{"compound": "Σ57 (227)[1-10] symmetric tilt grain boundary in bcc Mo", "method": "PBEsol + Landauer transport", "remark": "the same calculation in r2SCAN missed its lab check", "RA product [fΩ m²]": 0.860, "mean electron reflection probability [%]": 52.1, "area-normalized Landauer conductance [×10¹⁵ S/m²]": 0.6058}
{"compound": "Σ19 (331)[1-10] symmetric tilt grain boundary in CsCl-type RhAl", "method": "LAK + Landauer transport", "remark": "the same calculation in r2SCAN missed its lab check on pure metals' clean boundaries", "RA product [fΩ m²]": 4.20, "mean electron reflection probability [%]": 62.9, "area-normalized Landauer conductance [×10¹⁵ S/m²]": 0.1498}
{"compound": "Σ27 (115)[1-10] symmetric tilt grain boundary in CsCl-type RuAl", "method": "LDA + Landauer transport", "remark": "the same calculation in r2SCAN missed its lab check on pure metals' clean boundaries; its magnetic state is unsure", "RA product [fΩ m²]": 0.700, "mean electron reflection probability [%]": 47.7, "area-normalized Landauer conductance [×10¹⁵ S/m²]": 0.6814}
{"compound": "Σ67 (972)[-111] symmetric tilt grain boundary in bcc W", "method": "LAK + Landauer transport", "remark": "the same calculation in r2SCAN missed its lab check", "RA product [fΩ m²]": 1.59, "mean electron reflection probability [%]": 53.2, "area-normalized Landauer conductance [×10¹⁵ S/m²]": 0.3347}
{"compound": "the Σ59 (553)[1-10] symmetric tilt grain boundary in fcc Al", "method": "PBEsol + Landauer transport", "remark": "the same calculation in r2SCAN missed its lab check", "RA product [fΩ m²]": 0.322, "mean electron reflection probability [%]": 32.0, "area-normalized Landauer conductance [×10¹⁵ S/m²]": 0.9949}
{"compound": "fcc Rh(111) / 4 atomic planes of fcc Ir(111) / fcc Rh(111) junction", "system": "stack order bottom-up, strains within 0.8%, close-packed directions coincident, electrodes aligned", "method": "LAK + Landauer transport", "remark": "the same calculation in r2SCAN missed its lab check on sharp joins of pure metals; an idealized interface; a lower structure may exist", "RA product [fΩ m²]": 0.107, "mean electron reflection probability [%]": 19.2, "area-normalized Landauer conductance [×10¹⁵ S/m²]": 1.799}
{"compound": "the antiphase boundary on (0 0 1) with displacement vector 1/2[1 0 0] in fluorite PtAl2", "method": "PBEsol + spin-orbit coupling + Landauer transport", "remark": "the same calculation in r2SCAN missed its lab check on pure metals' clean boundaries", "RA product [fΩ m²]": 0.511, "mean electron reflection probability [%]": 30.6, "area-normalized Landauer conductance [×10¹⁵ S/m²]": 0.5990}
{"compound": "Σ21 (4-21)[11-2] symmetric tilt grain boundary in CsCl-type NiAl", "method": "PBEsol + Landauer transport", "remark": "the same calculation in r2SCAN missed its lab check on pure metals' clean boundaries", "RA product [fΩ m²]": 0.596, "mean electron reflection probability [%]": 38.1, "area-normalized Landauer conductance [×10¹⁵ S/m²]": 0.6388}
{"compound": "hcp Ru(0001) / 7 atomic planes of bcc Ta(110) / hcp Ru(0001) junction", "system": "bottom-up layer order, 11:9:11 surface meshes in the common cell, largest strain 0.1%, in-plane misorientation of close-packed rows 5° between layers 1 and 2 and 5° between layers 2 and 3", "method": "r²SCAN + Landauer transport", "remark": "this method missed its lab check on sharp joins of pure metals; an idealized interface", "RA product [fΩ m²]": 1.28, "mean electron reflection probability [%]": 68.5, "area-normalized Landauer conductance [×10¹⁵ S/m²]": 0.5328}
{"compound": "Σ3 (111)[1-10] symmetric tilt grain boundary in bcc Ta", "method": "PBEsol + spin-orbit coupling + Landauer transport", "remark": "the same calculation in r2SCAN missed its lab check; a lower structure may exist; may depend on the cell's size", "RA product [fΩ m²]": 0.935, "mean electron reflection probability [%]": 62.1, "area-normalized Landauer conductance [×10¹⁵ S/m²]": 0.6646}
{"compound": "planar fault with fault vector ≈ [0.62 -0.62 0.62] obtained by relaxing the 1/2[1 -1 1](1 2 1) APB in CsCl-type OsAl", "method": "PBEsol + spin-orbit coupling + Landauer transport", "remark": "the same calculation in r2SCAN missed its lab check on pure metals' clean boundaries; it slid to another displacement vector as it relaxed", "RA product [fΩ m²]": 1.41, "mean electron reflection probability [%]": 63.6, "area-normalized Landauer conductance [×10¹⁵ S/m²]": 0.4509}
{"compound": "Σ9 (114)/[1-10] symmetrical tilt grain boundary of fcc iridium", "method": "LAK + Landauer transport", "remark": "the same calculation in r2SCAN missed its lab check; a lower structure may exist", "RA product [fΩ m²]": 0.573, "mean electron reflection probability [%]": 53.6, "area-normalized Landauer conductance [×10¹⁵ S/m²]": 0.9355}
{"compound": "hcp Ru(0001)/7 O atoms per nm²/hcp Ru(0001) junction", "system": "listed in order from bottom to top, close-packed rows aligned in plane", "method": "PBEsol + Landauer transport", "remark": "the same calculation in r2SCAN missed its lab check on sharp joins of pure metals; an idealized interface; a lower structure may exist", "RA product [fΩ m²]": 0.440, "mean electron reflection probability [%]": 42.7, "area-normalized Landauer conductance [×10¹⁵ S/m²]": 0.9690}
{"compound": "asymmetric (-5 -3 -2)/(1 -3 6) GB with 81° misorientation in MnP-type RhSi", "method": "PBEsol + Landauer transport", "remark": "the same calculation in r2SCAN missed its lab check on pure metals' clean boundaries; may not be converged", "RA product [fΩ m²]": 5.69, "R̄ (incident from (-5 -3 -2) grain) [%]": 64.3, "R̄ (incident from (1 -3 6) grain) [%]": 67.3, "area-normalized Landauer conductance [×10¹⁵ S/m²]": 0.1156}
{"compound": "[010]-tilt symmetric (501) grain boundary in WSi2 (C11b structure)", "method": "PBEsol + Landauer transport", "remark": "the same calculation in r2SCAN missed its lab check on pure metals' clean boundaries; sensitive to the cell, as the crystal has few channels", "RA product [fΩ m²]": 7.34, "mean electron reflection probability [%]": 50.3, "area-normalized Landauer conductance [×10¹⁵ S/m²]": 0.06861}
{"compound": "the CsCl-type RuAl(110) / about 10 Å of melt-quenched TiN / CsCl-type RuAl(110) junction", "system": "mean of 3 small samples, listed from the bottom up, close-packed rows parallel", "method": "r²SCAN + Landauer transport", "remark": "this method missed its lab check on sharp joins of pure metals; a learned potential made the glass", "RA product [fΩ m²]": 6.06}
{"compound": "Σ59 (7-13)[11-2] symmetric tilt grain boundary in CsCl-type IrAl", "method": "PBEsol + Landauer transport", "remark": "the same calculation in r2SCAN missed its lab check on pure metals' clean boundaries; may not be converged", "RA product [fΩ m²]": 6.80, "mean electron reflection probability [%]": 69.2, "area-normalized Landauer conductance [×10¹⁵ S/m²]": 0.1018}
{"compound": "fcc Cu(111)/S/fcc Cu(111) junction with 12 S atoms per nm²", "system": "written bottom/top, close-packed rows ∥, the two leads aligned with each other", "method": "LAK + Landauer transport", "remark": "the same calculation in r2SCAN missed its lab check on sharp joins of pure metals; an idealized interface", "RA product [fΩ m²]": 5.47, "mean electron reflection probability [%]": 85.9, "area-normalized Landauer conductance [×10¹⁵ S/m²]": 0.1571}
{"compound": "(11-24)[1-100] symmetrical tilt boundary in hexagonal close-packed osmium", "method": "PBEsol + Landauer transport", "remark": "the same calculation in r2SCAN missed its lab check", "RA product [fΩ m²]": 1.15, "mean electron reflection probability [%]": 63.0, "area-normalized Landauer conductance [×10¹⁵ S/m²]": 0.5473}
{"compound": "fcc Rh(111) / Al-terminated θ-CuAl2(110) junction", "system": "lowest layer listed first, 3 and 1 surface cells matched, strain within 2.6%, close-packed rows parallel", "method": "r²SCAN + Landauer transport", "remark": "this method missed its lab check on sharp joins of pure metals; an idealized interface; it has moments that may be an artifact", "RA product [fΩ m²]": 1.65, "average electron reflection coefficient, incident from the bottom Rh [%]": 81.1, "mean R for electrons entering the interface from the upper CuAl2 [%]": 53.7, "area-normalized Landauer conductance [×10¹⁵ S/m²]": 0.4086}
{"compound": "the Σ3 (110)/(114)[1-10] asymmetric tilt grain boundary in rock-salt TiN", "method": "PBEsol + Landauer transport", "remark": "the same calculation in r2SCAN missed its lab check on pure metals' clean boundaries", "RA product [fΩ m²]": 1.41, "R̄ (incident from (110) grain) [%]": 64.2, "R̄ (incident from (114) grain) [%]": 62.4, "area-normalized Landauer conductance [×10¹⁵ S/m²]": 0.4495}
{"compound": "(10-12) boundary between twin-related grains of WC-type TaN", "method": "PBEsol + Landauer transport", "remark": "the same calculation in r2SCAN missed its lab check on pure metals' clean boundaries; sensitive to the cell, as the crystal has few channels", "RA product [fΩ m²]": 195, "mean electron reflection probability [%]": 87.5, "area-normalized Landauer conductance [×10¹⁵ S/m²]": 0.004490}
{"compound": "MnP-type PtSi(010)/3 O atoms per nm²/MnP-type PtSi(010) junction", "system": "listed in order from bottom to top, close-packed rows aligned in plane", "method": "LAK + Landauer transport", "remark": "the same calculation in r2SCAN missed its lab check on sharp joins of pure metals; an idealized interface; a lower structure may exist", "RA product [fΩ m²]": 2.41, "mean electron reflection probability [%]": 50.6, "area-normalized Landauer conductance [×10¹⁵ S/m²]": 0.2102}
{"compound": "(10-14) twin boundary in WC-type WC", "method": "r²SCAN + Landauer transport", "remark": "this method missed its lab check on pure metals' clean boundaries", "RA product [fΩ m²]": 9.13, "mean electron reflection probability [%]": 68.6, "area-normalized Landauer conductance [×10¹⁵ S/m²]": 0.07515}
{"compound": "the Σ7 (321)[-111] symmetric tilt grain boundary in fcc Rh", "method": "r²SCAN + Landauer transport", "remark": "this method missed its lab check", "RA product [fΩ m²]": 0.504, "mean electron reflection probability [%]": 53.8, "area-normalized Landauer conductance [×10¹⁵ S/m²]": 1.067}
{"compound": "interface between two B20 CoSi(001) slabs with 7.8 interfacial Cl atoms per nm²", "system": "listed in order from bottom to top, close-packed rows aligned in plane", "method": "r²SCAN + Landauer transport", "remark": "this method missed its lab check on sharp joins of pure metals; an idealized interface; sensitive to the cell, as the crystal has few channels", "RA product [fΩ m²]": 333, "mean electron reflection probability [%]": 95.6, "area-normalized Landauer conductance [×10¹⁵ S/m²]": 0.002872}
{"compound": "Σ3 (112)[1-10] symmetric tilt grain boundary in rock-salt HfN", "method": "PBEsol + Landauer transport", "remark": "the same calculation in r2SCAN missed its lab check on pure metals' clean boundaries", "RA product [fΩ m²]": 2.13, "mean electron reflection probability [%]": 71.3, "area-normalized Landauer conductance [×10¹⁵ S/m²]": 0.3341}
{"compound": "θ-CuAl2 grain boundary (asymmetric, 47°, planes (1 -1 0)/(-1 -5 2))", "method": "r²SCAN + Landauer transport", "remark": "this method missed its lab check on pure metals' clean boundaries", "RA product [fΩ m²]": 1.13, "R̄ (incident from (1 -1 0) grain) [%]": 49.4, "R̄ (incident from (-1 -5 2) grain) [%]": 52.2, "area-normalized Landauer conductance [×10¹⁵ S/m²]": 0.4508}
{"compound": "7 atomic layers of Ta-terminated rocksalt TaN(111) between CsCl-type RuAl(110) leads", "system": "bottom-up layer order, 8:12:8 surface meshes in the common cell, largest strain 3%, in-plane misorientation of close-packed rows 7° between layers 1 and 2 and 7° between layers 2 and 3", "method": "PBEsol + Landauer transport", "remark": "the same calculation in r2SCAN missed its lab check on sharp joins of pure metals; an idealized interface", "RA product [fΩ m²]": 3.47, "mean electron reflection probability [%]": 82.5, "area-normalized Landauer conductance [×10¹⁵ S/m²]": 0.2379}
{"compound": "fcc Ir(111) / Si-terminated fluorite CoSi2(111) junction", "system": "sequence from the lowest layer up, 13:7 near-coincidence of surface cells, strains within 0.7%, 5° rotation between one crystal's close-packed rows and the next's", "method": "r²SCAN + Landauer transport", "remark": "this method missed its lab check on sharp joins of pure metals; an idealized interface", "RA product [fΩ m²]": 1.44, "average electron reflection coefficient, incident from the bottom Ir [%]": 76.8, "mean R for electrons entering the interface from the upper CoSi2 [%]": 47.6, "area-normalized Landauer conductance [×10¹⁵ S/m²]": 0.4324}
{"compound": "bcc Mo/Os2Al3-type Ru2Al3 interface with contact planes Mo(110)//Ru2Al3(110)", "system": "sequence from the lowest layer up, 13:3 near-coincidence of surface cells, strains within 2.3%, 1° rotation between one crystal's close-packed rows and the next's", "method": "PBEsol + Landauer transport", "remark": "the same calculation in r2SCAN missed its lab check on sharp joins of pure metals; an idealized interface", "RA product [fΩ m²]": 2.40, "average electron reflection coefficient, incident from the bottom Mo [%]": 77.6, "mean R for electrons entering the interface from the upper Ru2Al3 [%]": 49.4, "area-normalized Landauer conductance [×10¹⁵ S/m²]": 0.2648}
{"compound": "(31-42) boundary between twin-related grains of WC-type MoP", "method": "LAK + Landauer transport", "remark": "the same calculation in r2SCAN missed its lab check on pure metals' clean boundaries", "RA product [fΩ m²]": 2.26, "mean electron reflection probability [%]": 58.6, "area-normalized Landauer conductance [×10¹⁵ S/m²]": 0.2596}